formula	symmetry	case	theory	result
Al₅AsSb₄	#160	biaxially strained by -0.8% in the (0001) plane	r2SCAN meta-GGA	lowest optical phonon at the zone centre (negative if imaginary) 40.48 cm⁻¹; mean lattice thermal conductivity at 300 K 36.46 W/(m K); lattice thermal conductivity across the c axis at 300 K 40.41 W/(m K); mean lattice thermal conductivity at 300 K with a single isotope of each element 37.37 W/(m K)
La₄N₂S₃	#15	-3% strain applied along the [010] axis	DFT (PBEsol)	lowest optical phonon at the zone centre (negative if imaginary) 71.53 cm⁻¹; mean electronic relative permittivity 7.275; long-wavelength refractive index (mean over directions) 2.697